First-principles data

[r²SCAN molecular dynamics] InGaZnO4, recoiling O atom, layered, Ga/Zn-ordered structure, axes b < a < c, bonded to 1 Ga and 3 In, 182-atom cell at 0 K, kicked about 3° off [-100], 28° from pointing at a bonded neighbour, on a line that passes 1.1 Å from the In atom 2.0 Å ahead (remark: may be off, as a trajectory didn't conserve energy well): greatest kinetic energy of any other atom (after a recoil of 20.6 eV) = 5.1 eV, greatest kinetic energy of any other atom (after a recoil of 22.6 eV) = 6.6 eV
[r²SCAN molecular dynamics] aluminum fluoride, F PKA, α-AlF3 structure, struck atom bonded to 2 Al, 176-atom cell, T = 0 K, recoil about 3° from the reverse of one bond vector, 29° off the nearest bond vector, 57° to the c axis, passing 0.8 Å from the F atom 5.0 Å ahead: greatest kinetic energy of any other atom (after a recoil of 11.9 eV) = 3.3 eV, greatest kinetic energy of any other atom (after a recoil of 14.3 eV) = 4.0 eV, greatest kinetic energy of any other atom (after a recoil of 17.2 eV) = 4.7 eV, greatest kinetic energy of any other atom (after a recoil of 20.6 eV) = 5.6 eV, greatest kinetic energy of any other atom (after a recoil of 24.8 eV) = 6.5 eV, greatest kinetic energy of any other atom (after a recoil of 29.7 eV) = 7.7 eV
[r²SCAN molecular dynamics] hexagonal aluminum nitride (P6_3mc), Al PKA, wurtzite phase, PKA bonded to 4 N, 192 atoms, T = 0 K, launched ~3° off [10-10] and 59° off the vector to a bonded neighbor, aimed to miss the N atom 3.6 Å ahead by 0.5 Å: greatest kinetic energy of any other atom (after a recoil of 11.9 eV) = 2.8 eV, greatest kinetic energy of any other atom (after a recoil of 14.3 eV) = 3.1 eV, greatest kinetic energy of any other atom (after a recoil of 17.2 eV) = 3.5 eV, greatest kinetic energy of any other atom (after a recoil of 20.6 eV) = 3.7 eV, greatest kinetic energy of any other atom (after a recoil of 24.8 eV) = 4.0 eV, greatest kinetic energy of any other atom (after a recoil of 29.7 eV) = 4.3 eV
[r²SCAN molecular dynamics] cubic boron nitride (F-43m), B PKA, coordination 4 N, 184-atom box, 0 K, recoil angle ≈3° to [-1-1-1] and 68° to a PKA-to-neighbor bond vector, impact parameter b = 0.2 Å for N 4.7 Å ahead: greatest kinetic energy of any other atom (after a recoil of 24.8 eV) = 3.4 eV, greatest kinetic energy of any other atom (after a recoil of 29.7 eV) = 2.5 eV, greatest kinetic energy of any other atom (after a recoil of 35.7 eV) = 5.3 eV, greatest kinetic energy of any other atom (after a recoil of 42.8 eV) = 10.8 eV, greatest kinetic energy of any other atom (after a recoil of 51.4 eV) = 17.8 eV, greatest kinetic energy of any other atom (after a recoil of 56.3 eV) = 22.1 eV